trigonal FeZn2Al6 in P31m, Cd-for-Zn substitution, 1 in 12
functional: r²SCAN
near-Fermi-level density of states (DOS, window half-width ≈ 0.4 eV): 0.381 states/eV per atom

tetragonal Sc2RhIn8 in P4/mmm, neutral missing In atom (site 3 of 3), 33-atom cell
functional: PBEsol
mean radial shift ⟨Δr⟩ of the defect's first neighbours (negative if inward): -0.072 angstrom
maximum host-atom displacement: 0.611 angstrom